Q: What does r2SCAN+rVV10 give for Rb5InBr6 (space group C2/m)?
A: The distance between the nearest indium and bromine atoms is 3.34 Å and the distance between the nearest rubidium and bromine atoms is 3.39 Å.

Q: What does r2SCAN meta-GGA give for MgPd7Se2 (space group I4/mmm)?
A: The distance between the nearest palladium and selenium atoms is 2.53 Å, the distance between the nearest magnesium and palladium atoms is 2.79 Å and the first-neighbor distance r(Pd–Pd) is 2.79 Å.

Q: What does r2SCAN+rVV10 give for LiAgIn2Te4 (space group I-42m)?
A: The distance between the nearest lithium and tellurium atoms is 2.71 Å, the distance between the nearest silver and tellurium atoms is 2.77 Å and the distance between the nearest indium and tellurium atoms is 2.81 Å.

Q: What does r2SCAN meta-GGA give for Ba5Pd2Sn (space group I4/mcm)?
A: The first-neighbor distance r(Pd–Pd) is 2.89 Å, the distance between the nearest barium and palladium atoms is 3.36 Å and the distance between the nearest barium and tin atoms is 3.70 Å.